Calculated properties

At the r²SCAN level, an O atom (neighbours Ga at 1.84 Å (which has 5 O), Zn at 2.01 Å (4 O), In at 2.13 Å (6 O), In at 2.30 Å (5 O); 3.32 Å from the defect) at an O vacancy holding one H (charge -1; as H on metal; the missing O was bonded to 2 In and 1 Ga; nearest metals Ga at 1.7 Å, In at 1.8 Å, In at 2.2 Å, Ga at 3.3 Å and Zn at 3.5 Å) in InGaZnO₄ (amorphous, quench rate = 3 K/ps) (remark: such values missed their lab check; a learned potential made the glass; it may ionize in a larger cell; metals trap two of the electrons, and in HSE06 such forms are almost never as stable as charge +1) shows a ¹⁷O quadrupolar coupling constant C_Q of -2.96 MHz and a quadrupolar asymmetry of 0.36.